Computed values

| Crystal | Space group | Functional | Screening wavenumber [Å⁻¹] |
|---|---|---|---|
| Li2GeS3 | #36 | a fit to the RPA's screening (on r2SCAN's bands) | 1.20 |
| Cd4ZnS5 | #160 | a fit to the RPA's screening (on r2SCAN's bands) | 1.23 |
| β-Si3N4 | P63/m | a fit to the RPA's screening (on r2SCAN's bands) | 1.44 |
| Ag3AuO2 | #166 | a fit to the RPA's screening (on r2SCAN's bands) | 1.33 |
| Cs2CdTe2 | Ibam | a fit to the RPA's screening (on r2SCAN's bands) | 1.10 |
| PbGeS3 | P21/c | a fit to the RPA's screening (on r2SCAN's bands) | 1.22 |
| CaTi2SnO6 | #38 | a fit to the RPA's screening (on r2SCAN's bands) | 1.39 |
| Mg2CdS3 | #36 | a fit to the RPA's screening (on r2SCAN's bands) | 1.21 |
| wurtzite-stannite Cu2CdGeS4 | Pmn21 | a fit to the RPA's screening (on r2SCAN's bands) | 1.28 |
| Ga2Se5 | C2/m | a fit to the RPA's screening (on r2SCAN's bands) | 1.20 |
| stannite-type CuZn2InSe4 | - | a fit to the RPA's screening (on r2SCAN's bands) | 1.22 |
| Cs2Mg2Te3 | #12 | a fit to the RPA's screening (on r2SCAN's bands) | 1.10 |
| X2 phase Y2SiO5 | - | a fit to the RPA's screening (on r2SCAN's bands) | 1.41 |
| wurtzite-derived Zn2PN3 | - | a fit to the RPA's screening (on r2SCAN's bands) | 1.47 |
| Cu2InBSe4 | I-4 | a fit to the RPA's screening (on r2SCAN's bands) | 1.25 |
| YPS | #62 | a fit to the RPA's screening (on r2SCAN's bands) | 1.33 |
| Mg3ZnSe4 | #215 | a fit to the RPA's screening (on r2SCAN's bands) | 1.16 |
| monoclinic AlNbO4 | C2/m | a fit to the RPA's screening (on r2SCAN's bands) | 1.40 |
| YAgTe2 | #113 | a fit to the RPA's screening (on r2SCAN's bands) | 1.23 |
| chalcopyrite CdGeP2 | I-42d | a fit to the RPA's screening (on r2SCAN's bands) | 1.22 |
| cubic SrZrO3 | #221 | a fit to the RPA's screening (on r2SCAN's bands) | 1.41 |
| InAl3N4 | #8 | a fit to the RPA's screening (on r2SCAN's bands) | 1.38 |
| wolframite InNbO4 | - | a fit to the RPA's screening (on r2SCAN's bands) | 1.44 |
| LiNO3 | #167 | a fit to the RPA's screening (on r2SCAN's bands) | 1.47 |